Computed values

r2SCAN+rVV10 shifted to the HSE06 gap run on FrBrCl (space group No. 139) finished: n⊥c (λ = 589 nm) = 1.63, index of refraction along c at a wavelength of 589 nm = 2.84
r2SCAN+U shifted to the HSE06 gap run on Na2LiMnCl6 (space group No. 1) finished: n at 589 nm along the indicatrix axis 59° from the crystallographic c axis = 1.47, refractive index at 589 nm in a direction 38° from the a axis = 1.96, refractive index at 589 nm for light polarized at 30° to b = 2.04
r2SCAN shifted to the HSE06 gap run on orthorhombic SrBi2Ta2O9 (space group No. 36) finished: refractive index along the a axis at 589 nm = 2.26, refractive index nb at 589 nm = 2.27, index of refraction along c at a wavelength of 589 nm = 2.27 [measured: SrBi2Ta2O9 (Cmc21): refractive index = 2.25 (film, at 1064 nm)]
r2SCAN+rVV10 shifted to the HSE06 gap run on As2O3 (space group No. 4) finished: n at 589 nm along the indicatrix axis 25° from the crystallographic c axis = 1.91, refractive index nb at 589 nm = 1.99, refractive index at 589 nm in a direction 13° from the a axis = 2.02 [measured: As2O3 (claudetite): refractive index = 1.92 (biaxial crystal)]
r2SCAN+rVV10 shifted to the HSE06 gap run on SrS2 (space group C2/c) finished: RI (λ = 589 nm, ⊥ ab plane) = 2.06, refractive index nb at 589 nm = 2.25, refractive index along the a axis at 589 nm = 2.70
r2SCAN shifted to the HSE06 gap run on Rb2IrF6 (space group No. 164) finished: n⊥c (λ = 589 nm) = 1.68, index of refraction along c at a wavelength of 589 nm = 1.58
r2SCAN shifted to the HSE06 gap+SOC run on YBiGeO5 (space group No. 61) finished: refractive index along the a axis at 589 nm = 2.09, refractive index nb at 589 nm = 2.07, index of refraction along c at a wavelength of 589 nm = 2.07
r2SCAN+rVV10 shifted to the HSE06 gap run on CsZnAs (space group No. 187) finished: n⊥c (λ = 589 nm) = 3.44, index of refraction along c at a wavelength of 589 nm = 2.68